Calculated properties

At the PBEsol level, La-doped Σ3 (111)[1-10] symmetric tilt grain boundary in bcc Mo (area per solute atom of 0.69 nm²) (remark: the same calculation in r2SCAN missed its lab check) shows an E_seg,min (from a bulk Mo substitutional site, negative if bound) of -1.84 eV.